Compound; Method; Remark; Γ_ex per path for adatom exchange with a surface atom at 25 °C [s⁻¹]; Γ_ex per path for adatom exchange with a surface atom at 100 °C [s⁻¹]; Γ_ex per path for adatom exchange with a surface atom at 250 °C [s⁻¹]; Γ_ex per path for adatom exchange with a surface atom at 400 °C [s⁻¹]
a single Cu adatom on Cu(100) with Pt in a quarter of its top layer; transition-state theory on PBEsol with r2SCAN+rVV10's prefactor; "not checked against measurements; the added element's arrangement is assumed; the prefactor is assumed, and may be tenfold off"; 3.4e-06; 0.014; 190; 37000